Calculations on CsKGeCl6 (F-43m, No. 216) with HISS (remark: doubtful: it includes the strain energy of another functional's geometry) yield an E_mix (ref. K2GeCl6 and Cs2GeCl6, both I4/m) of 7.067 meV per atom.